First-principles data

compound  space group  case  theory  remark  residual resistivity [μΩ cm]  residual resistivity per defect concentration [μΩ cm per % of sites]
titanium monoaluminide  P4/mmm, tetragonal  randomly distributed Ti_Al substitutional defects, 5.9 per 100 lattice sites, or 12% of the Al sites, atoms at rest, averaged over directions  r²SCAN + Kubo-Greenwood on PBEsol geometries  not checked against measurements  90.3  15
elemental tantalum  Im-3m, cubic  randomly distributed P_Ta substitutional defects, 6.0 per 100 lattice sites, atoms at rest, averaged over directions  LDA + Kubo-Greenwood on PBEsol geometries  not checked against measurements  42.4  7.1
tantalum disilicide  P6222, hexagonal  randomly distributed Si_Ta substitutional defects, 5.8 per 100 lattice sites, or 17% of the Ta sites, atoms at rest, averaged over directions  LDA + Kubo-Greenwood on PBEsol geometries  not checked against measurements; many defects may have changed form on relaxing  163  28
ZrAl  Cmcm  randomly placed Al atoms on Zr sites, 6.2 per 100 lattice sites, or 12% of the Zr sites, atoms at rest, averaged over directions  LDA + Kubo-Greenwood on PBEsol geometries  not checked against measurements  140  22